According to DFT (LDA), a free-standing 2D crystal of monoclinic Hf<sub>2</sub>S<sub>2</sub>SeTe (#6) (2 ML) has a calculated VBM–CBM gap of 0.00 eV.
According to DFT-HSE06, the orthorhombic Rb<sub>3</sub>TaSe<sub>2</sub>Po<sub>2</sub> (110) surface (#42) (slab thickness = 12.7 Å) has a calculated VBM–CBM gap of 2.27 eV.
At the DFT-HSE06 level, the hexagonal Ta<sub>3</sub>Te<sub>4</sub> (0001) surface (#176) (slab thickness = 7.1 Å) shows a calculated VBM–CBM gap of 0.00 eV.
At the TM level, a (11-20)-cut slab of PdTe (roughly 10 Å in thickness, outermost Pd sites occupied by Fe) shows a calculated VBM–CBM gap of 0.00 eV.
At the mBEEF level, the tetragonal Sr<sub>2</sub>TeH<sub>2</sub> (100) surface (#139) (slab thickness = 12.3 Å) shows a calculated VBM–CBM gap of 0.48 eV.
According to DFT-r2SCAN, monoclinic CaLa<sub>3</sub>Rh<sub>4</sub>Sn<sub>8</sub> (#8) has a calculated VBM–CBM gap of 0.00 eV.
According to HISS, the (010) surface of Cd2Zn3S5 (Cm) (3.9 Å film) has a calculated VBM–CBM gap of 3.97 eV.
At the DFT-PBEsol level, a (10-10)-cut slab of CsMo<sub>3</sub>Te<sub>3</sub> (roughly 9 Å in thickness, outermost Cs sites occupied by Na) shows a calculated VBM–CBM gap of 0.00 eV.